Computed values

[r2SCAN] rutile GeO2 (space group P42/mnm), As on Ge's site next to Si on Ge's site, charge -1 (remark: such values missed their lab check): initial-state chemical shift of the O 1s binding energy with respect to the defect-free host, averaged over 2 atoms located 1.2 Å from the center of the defect = -0.90 eV, initial-state chemical shift of the O 1s binding energy with respect to the defect-free host, averaged over 2 atoms located 2.3 Å from the center of the defect = -0.48 eV, initial-state chemical shift of the O 1s binding energy with respect to the defect-free host, averaged over 2 atoms located 2.5 Å from the center of the defect = -0.52 eV, initial-state chemical shift of the O 1s binding energy with respect to the defect-free host, averaged over 2 atoms located 3.0 Å from the center of the defect = -0.34 eV, initial-state chemical shift of the O 1s binding energy with respect to the defect-free host, averaged over 2 atoms located 3.3 Å from the center of the defect = -0.80 eV, initial-state chemical shift of the O 1s binding energy with respect to the defect-free host, averaged over 2 atoms located 3.6 Å from the center of the defect = -0.17 eV